Calculated properties

Y2HfSi (space group P4/nmm)
functional: r²SCAN
average volume per atom: 25.7 A^3/atom

K₄Mo₂O₉ (space group #8)
functional: r²SCAN+rVV10
average volume per atom: 16.6 A^3/atom

Nb₂O₅Sr₂ (space group #4)
functional: r²SCAN
net magnetization: 0.00 Bohr magnetons per atom

NaCl-type PPa
functional: r²SCAN
D_calc: 9.82 g/cm3
cohesive energy: 6.34 eV atom⁻¹
D(EF): 0.812 per eV per atom

Cl₅Cs₃Mn (112) (space group #140)
functional: r²SCAN+U+rVV10
surface energy: 0.27 J/m²

Ca₂Cu₃Mn₃O₂₄Tc₆Ti₂ (space group #148)
functional: r²SCAN+U
net magnetization: 0.30 Bohr magnetons per atom

Ge₂S₆Te (space group #5)
functional: r²SCAN+rVV10
net magnetization: 0.00 Bohr magnetons per atom

H₂MnNb₂ (space group #147), no spin
functional: r²SCAN+rVV10
computed bandgap energy: 0.00 eV

AsCr₃ (space group #223)
functional: r²SCAN
net magnetization: 0.00 Bohr magnetons per atom

CuGe₂Sb₂ (space group #164), no spin
functional: r²SCAN+rVV10
heat of formation: 0.04 eV atom⁻¹

Ca₂Cl₂Fe₂O₅Sr (space group #139)
functional: r²SCAN
maximum local moment m_max: 3.62 μ_B
magnetic polarization J: 0.00 T
energy advantage of parallel spin alignment over the best alternative arrangement: -378 meV per magnetic atom

BiNaZn (space group #129)
functional: r²SCAN
heat of formation: -0.28 eV atom⁻¹